DFT results

K5Li3Ti8O8(AsO4)8 in P1 / r²SCANh / atomic volume: 14.4 Å³/atom
Hf3Pd5 in P4/mmm / r²SCAN+rVV10 / net spin moment: 0.00 μB per atom
ZrNbO4F in P2221 / HSE06 / theoretical Eg^dir: 4.74 eV / bandgap calculated with spin–orbit coupling (SOC): 4.69 eV
cubic K2Sn2O3 / derived from AMSET without the carriers' screening of phonons (r²SCAN's bands fitted to HSE06's, with spin-orbit coupling), and from the phonons' Boltzmann equation (r²SCAN+rVV10) / ZT_max (n-type, T = 900 K, κph scaled from 300 K): 0.912
K3Se5 in P1 / r²SCAN / net spin moment: 0.00 μB per atom
TiFe in Pm-3m / r²SCAN / net spin moment: 0.00 μB per atom
wurtzite CdO in P63mc / r²SCAN / volumetric mass density: 6.56 g/cm^3 / formation energy with respect to competing phases: 78 meV/atom / crystal binding energy relative to isolated atoms: 3.13 eV atom⁻¹ [measured: CdO (Fm-3m): density = 8.15 g/cm³ (293 K, crystalline), cohesive energy = 3.198 eV per atom (atomization energy per formula unit)]
calcite-type indium orthoborate / TASK / theoretical electronic band gap: 4.73 eV [measured: band gap = 5.3 eV (calcite type, powder)]
Y2Ga in Pnma / r²SCAN+rVV10 / shear modulus G: 22 GPa / Young's modulus of elasticity: 59 GPa
Rb4V2O7 in C2/m / r²SCAN+U / incompressibility: 34 GPa
wurtz-stannite AgCd2GaS4 / HSE06 / theoretical Eg^dir: 2.23 eV [measured: optical gap = 2.15 eV (orthorhombic, 300 K)]
Ca3BN3 in P4/mmm / DD-RSH-CAM / theoretical excess of the smallest direct bandgap over the fundamental bandgap at the DD-RSH-CAM level: 0.01 eV
Bi4(P2Se6)3 in P-1, (-111) facet / r²SCAN+rVV10 / surface energy γ: 0.31 J/m²
Y2MnFeO6 in P21/c / r²SCAN+U / shear modulus G: 85 GPa / Young's modulus of elasticity: 220 GPa
SrCaGa4O8 in P21 / r²SCAN / atomic volume: 13.9 Å³/atom
stannite Cu2ZnSiTe4 in I-42m, temperature: 300 / Boltzmann equation in the hybrid HSE06 / orientationally averaged κph at room temperature from the BTE with HSE06 force constants: 7.20 W/m·K / phonon thermal conductivity κph in the direction where it is lowest, from the Boltzmann equation with HSE06 at room temperature: 6.10 W/m·K / κL,max/κL,min at room temperature (HSE06, BTE): 1.27 / mean frequency-normalised phonon linewidth at room temperature from HSE06 Boltzmann transport: 1.09 %
VMn2B4 in Immm / r²SCAN / E_f: -0.63 eV atom⁻¹
Na25Bi3O18 in P-3 / HSE06 / theoretical electronic band gap: 1.82 eV
Ti5ZnGa3 in P63/mcm / r²SCAN / largest atomic magnetic moment: 0.51 μB / magnetization: 0.00 T / absolute spin polarisation at the Fermi level: 0.00 % / lowest energy among non-FM spin configurations, referenced to FM: -5 meV per magnetic atom
Sr4SnN4 in P21/c, temperature: 300 / Boltzmann equation in the hybrid HSE06 / orientationally averaged κph at room temperature from the BTE with HSE06 force constants: 2.28 W/m·K / smallest principal value of the lattice thermal conductivity tensor at room temperature (HSE06): 2.15 W/m·K / κL,max/κL,min at room temperature (HSE06, BTE): 1.17 / mean frequency-normalised phonon linewidth at room temperature from HSE06 Boltzmann transport: 2.63 % / relative coherence contribution to the lattice thermal conductivity at room temperature (BTE, HSE06): 17.41 %
Ba2ZnSb2 in Ibam / r²SCAN / r2SCAN-BTE phonon thermal conductivity at room temperature, maximised over all directions: 1.69 W/m·K
Sc3GaO6 in R-3 / Boltzmann equation in the hybrid HSE06 / relative coherence contribution to the lattice thermal conductivity at room temperature (BTE, HSE06): 6.55 % / κL,max/κL,min at room temperature (HSE06, BTE): 1.08 / phonon thermal conductivity κph in the direction where it is lowest, from the Boltzmann equation with HSE06 at room temperature: 11.68 W/m·K / mean fractional phonon linewidth ⟨Γ/ω⟩ at room temperature from HSE06: 1.6 % / Tr(κph)/3 at room temperature at the HSE06 level: 12.33 W/m·K
Hg2BeTe3 in Cmc21 / r²SCANh / theoretical Eg^dir: 1.26 eV / bandgap calculated with spin–orbit coupling (SOC): 0.99 eV / volumetric mass density: 7.29 g/cm^3 / formation energy with respect to competing phases: 17 meV/atom
Ni4AlGe3 in R3 / r²SCAN / √⟨v_F²⟩: 3.15 10⁵ m/s / plasma frequency along the a axis: 3.19 eV / plasma frequency for light polarized along b: 3.19 eV / plasma frequency ωp along c: 2.59 eV
PbGe2O6 in P42/mnm / r²SCAN / shear modulus G: 96 GPa / Young's modulus of elasticity: 250 GPa
BaPd2Sn in Pnma / r²SCAN / E_f: -0.71 eV atom⁻¹
Na8SnO6 in P63cm / r²SCAN / volumetric mass density: 2.94 g/cm^3 / formation energy with respect to competing phases: 27 meV/atom / crystal binding energy relative to isolated atoms: 3.48 eV atom⁻¹
RbCaSb in P4/nmm / G0W0 from r²SCAN (with r²SCAN's spin-orbit coupling added) / minimum vertical band gap from one-shot GW with spin-orbit coupling: 2.73 eV / theoretical direct QP gap minus fundamental QP gap (G_0W_0, SOC included): 0.05 eV
Li2GeF6 in P42/mnm / r²SCAN0 / electronic dielectric constant: 1.98 / min ω_opt(Γ): 74 cm⁻¹ / wavenumber of the highest vibrational mode at the Brillouin zone center with TO–LO splitting: 714 cm⁻¹
silver metasilicate (Ag2SiO3) in P212121 / Boltzmann equation in r²SCAN / off-diagonal share of the lattice thermal conductivity at room temperature from r2SCAN Boltzmann transport: 30.00 % / max/min LTC anisotropy at room temperature (DFT-r2SCAN + BTE): 1.85 / r2SCAN BTE phonon thermal conductivity κph in the direction of poorest heat conduction at room temperature: 1.07 W/m·K / r2SCAN average phonon linewidth-to-frequency ratio at room temperature: 4.4 % / BTE-calculated mean phonon thermal conductivity κph at room temperature using the r²SCAN functional: 1.48 W/m·K
Zr3Mn2Ga6 in Pmmn / r²SCAN / largest atomic magnetic moment: 3.49 μB / magnetization: 0.00 T / absolute spin polarisation at the Fermi level: 0.00 % / lowest energy among non-FM spin configurations, referenced to FM: -28 meV per magnetic atom
BiSc3S6 in P21/m / Boltzmann equation in r²SCAN / off-diagonal share of the lattice thermal conductivity at room temperature from r2SCAN Boltzmann transport: 24.08 % / max/min LTC anisotropy at room temperature (DFT-r2SCAN + BTE): 2.46 / r2SCAN BTE phonon thermal conductivity κph in the direction of poorest heat conduction at room temperature: 0.99 W/m·K / mean relative phonon linewidth at room temperature (BTE, r2SCAN): 3.06 % / BTE-calculated mean phonon thermal conductivity κph at room temperature using the r²SCAN functional: 1.61 W/m·K